Simulation summary

## unsupported (110) nanosheet comprising 8 cationic layers of orthorhombic Pca21-HfO2, polarization along c, fluorine substituted for oxygen 2:1 on both surfaces, 2 O replaced per surface per 36 Å² cell
r2SCAN+rVV10 results
remark: not checked against measurements; the k-mesh can miss a band edge
electron affinity measured from the bulk EC to the mean of the two surface vacuum levels: 4.72 eV

## a free-standing (011) film of 8 cation layers cut from polar orthorhombic (Pca21) ZrO2, polar axis c, with 1 × (O replaced by N on the positive face and O replaced by F on the negative face) per 38 Å² cell
one-shot HSE06 on r2SCAN+rVV10 orbitals and geometries results
remark: not checked against measurements; the k-mesh can miss a band edge
Eea relative to the bulk conduction-band edge (positively polarised face): 1.57 eV
Eea relative to the bulk conduction-band edge (negatively polarised face): 1.59 eV

## a free-standing (001) film of 6 cation layers cut from β (C2/m) Ga2O3, indexed on a 12.2 × 3.0 × 5.8 Å cell, 2×1 cell, with 2 NH3 taken up on each face per 37 Å² cell
one-shot HSE06 on r2SCAN+rVV10 orbitals and geometries results
remark: not checked against measurements; sensitive to the arrangement of H; the k-mesh can miss a band edge
electron affinity from the bulk band edge for the surface with the higher vacuum level: 3.26 eV
electron affinity from the bulk CBM at the surface with the lower vacuum level: 2.82 eV

## free-standing (100) slab of monoclinic (P21/c) Hf0.5Zr0.5O2 with 12 cation layers, alternating Hf and Zr planes, bare surfaces
r2SCAN+rVV10 results
remark: not checked against measurements; the k-mesh can miss a band edge
electron affinity measured from the bulk EC to the mean of the two surface vacuum levels: 3.55 eV